First-principles data

Q: What does PBEsol give for the band of the Hf-O stretch of OH bonded to Hf (the highest in wavenumber of 3 such; one mode per cell) at the reacting site before the step Hf-O-H* + AlMe3 → Hf-O-AlMe2* + CH4 (earlier: HfCl4 binds at O-H and loses Cl as HCl, then H2O replaces the grafted group's Cl with OH, releasing HCl (three times)) on α-cristobalite SiO2(101) surface with 4.9 single silanol groups per nm² (1.6 nm² cell) (remark: not checked against measurements; less sure, as it couples to atoms that were held)?
A: The IIR per cell (E ⊥ surface) is 88 km/mol.